First-principles data

Crystal & Symmetry & System & Theory & Remark & Result \\
\hline
CsCo3O6 & C2/m & - & HISS & - & net moment 0.20 μB/atom \\
Cr5S8 & C2/m & Se incorporated on the S sublattice (Se_S) (site 2 of 3), 1/16 substitution & DFT (r2SCAN) & not the ground state & density of states within about 0.4 eV of the Fermi level 0.281 states/eV per atom; spin polarisation near the Fermi level 93.76 %; net spin moment of the cell 28 μB; largest spin moment on one atom 2.972 μB \\
K2AuAgO4 & Amm2 & (010) surface, 10.7 Å film & HSEsol & - & electron affinity 3.29 eV \\
In3Sn & I4/mmm & - & r²SCAN+rVV10 & doubtful & density of states within about 0.4 eV of the Fermi level 0.379 states/eV per atom \\
Ba2Pt3Ga & Pmm2 & Si incorporated on the Ga sublattice (Si_Ga), 1/4 substitution & DFT (r2SCAN) & - & density of states within about 0.4 eV of the Fermi level 0.466 states/eV per atom \\
Y6GeTe3Se2 & C2/m & (010) surface, 12.4 Å film & DFT (r2SCAN) & - & density of states within about 0.2 eV of the Fermi level 0.567 states/eV per atom \\
wurtzite-stannite Cu2CdGeS4 & Pmn21 & As incorporated on the S sublattice (As_S) (site 2 of 3), 1/16 substitution & optPBE-vdW & doubtful: it includes the strain energy of another functional's geometry & substitution energy 1.56 eV \\
Pd7Al3 & C2/m & - & r²SCAN+D3(BJ) & - & density of states within about 0.2 eV of the Fermi level 0.286 states/eV per atom \\